First-principles data

We ran r2SCAN meta-GGA on gallium at the cobalt position (site 5 of 7) in Co7NiSiGe3 (space group Pm, monoclinic) (1 in 14) and found that its cell parameter a is 5.009 Å, its lattice parameter b is 3.850 Å, its unit cell dimension c is 7.158 Å, its average bond length at the dopant site (13 nearest neighbors) is 2.618 Å and its volumetric strain based on volume per atom is 3.022 %.
When a neutral zinc vacancy in Cd2ZnSeTe2 (space group I-4m2, tetragonal) (30-atom cell, from the pure elements) is calculated with DFT (PBEsol), the defect formation enthalpy ΔHf is 2.43 eV.
We ran DFT-LDA on a (010)-oriented surface of Sc3In2Te6 (space group C2/m, monoclinic) (12.3 Å film) and found that its vacuum work function is 5.10 eV.
When silicon at the carbon position (site 1 of 2) in Hf8C4N (space group R-3m, rhombohedral) (1 in 8) is calculated with HSEsol, the density of electronic states g(E) within roughly 0.4 eV on either side of the Fermi level is 0.291 states/eV per atom.
We ran HSEsol on neutral antisite gallium on the phosphorus sublattice in GaAl4P4As (space group I-4, tetragonal) (40-atom cell) and found that its calculated largest spacing between adjacent energy levels near the Fermi level is 0.615 eV, its calculated E_LUMO − E_HOMO is 0.615 eV, its total magnetic moment per cell is 2 μ_B and its maximum spin magnetic moment on a single atom is 0.298 μ_B.
When a (101) film of LaOBr (about 14 Å thick, with Bi for the outermost La) is calculated with DFT (PBEsol), the EA is 3.14 eV.
We ran HSE06 hybrid DFT on ScAg3As2O8 (space group C2/m, monoclinic) (remark: doubtful: two programs disagree under PBEsol) and found that its calculated Eg is 2.68 eV.
We ran DFT (PBEsol) on phosphorus at the carbon position in HfZr2CN2 (space group I4/mmm, tetragonal) (1 in 5) and found that its density of electronic states g(E) within roughly 0.4 eV on either side of the Fermi level is 0.287 states/eV per atom.
We ran SOGGA on a (100)-oriented surface of Li2BaSiTe4 (space group I-42m, tetragonal) (11.2 Å film) and found that its IP is 5.36 eV.
We ran HSE06 hybrid DFT on a neutral C interstitial in CaAu2Zn5 (space group Immm) (24-atom cell, from the pure elements) (remark: doubtful: it includes the strain energy of another functional's geometry) and found that its defect formation enthalpy ΔHf is 2.90 eV.
When a (001)-oriented surface of TlO4Br (space group Pnma, orthorhombic) (7.6 Å film) is calculated with r2SCAN meta-GGA, the EA is 4.08 eV.
When Ta4WMn5 (space group P4/mmm, tetragonal) is calculated with DFT (PBEsol) (remark: without LO-TO splitting), the highest optical phonon frequency at Γ is 289 cm^-1.
When Mg2Pb2SnS5 (space group R3m, rhombohedral) is calculated with r2SCAN meta-GGA, the calculated smallest direct gap is 1.103 eV.
We ran DFT (PBEsol) on a (001)-oriented surface of SrLa5In6 (space group Immm, orthorhombic) (8.3 Å film) and found that its vacuum work function is 3.33 eV.
When Rb4NiO4 (space group C2/m, monoclinic) is calculated with MACE-MPA-0 (machine-learned potential), the K0 is 24 GPa.
We ran DFT (PBEsol) on aluminum at the magnesium position in Ca4MgAu (space group F-43m, cubic) (1 in 4) and found that its density of electronic states g(E) within roughly 0.4 eV on either side of the Fermi level is 0.899 states/eV per atom.
When NbS2F2 (space group P-1, triclinic) is calculated with r2SCAN+D3(BJ)-ATM+SOC, the heat of formation is -2.09 eV per atom.
When Pt3Se4Te2 (space group R3) is calculated with rev-vdW-DF2, the density of electronic states g(E) within roughly 0.4 eV on either side of the Fermi level is 0.364 states/eV per atom.
When a (100)-oriented surface of La3Al2Sn2 (space group Immm, orthorhombic) (4.4 Å film) is calculated with HSE06 hybrid DFT, the density of electronic states g(E) within roughly 0.2 eV on either side of the Fermi level is 0.959 states/eV per atom.
We ran PET-MAD-S 1.6 (machine-learned potential) on neutral interstitial nitrogen in TaW (space group P-1, triclinic) (32-atom cell, W-rich) and found that its defect formation enthalpy ΔHf is -2.01 eV.
When ReMoVSe5Te (space group Cm, monoclinic) is calculated with rev-vdW-DF2, the harmonic average of the effective mass of holes over crystal directions is 1.904 m_e and the E_mix (ref. Mo2VSe5Te and Re2VSe5Te, both Cm) is -40.78 meV atom⁻¹.
When BaPdP (space group P-6m2, hexagonal) is calculated with rev-vdW-DF2 (remark: doubtful), the density of electronic states g(E) within roughly 0.4 eV on either side of the Fermi level is 0.667 states/eV per atom.
When Ba4Sn11Ge (space group Imm2, orthorhombic) is calculated with MACE-MPA-0 (machine-learned potential), the Voigt–Reuss–Hill shear modulus is 17.42 GPa, the polycrystalline Young's modulus (Hill) is 44.94 GPa, the frequency of the highest optical mode at Γ in the computed cell is 144.6 cm^-1, the E_mix (ref. BaGe3 and BaSn3, both I4/mmm) is 0.838 meV atom⁻¹, the polycrystalline Poisson's ratio ν (Hill average) is 0.290 and the vL (polycrystal) is 3.064 km s⁻¹.
When Ca2Fe2Ge2N (space group C2/m, monoclinic) is calculated with DFT (PBEsol), the density of electronic states g(E) within roughly 0.4 eV on either side of the Fermi level is 0.505 states/eV per atom.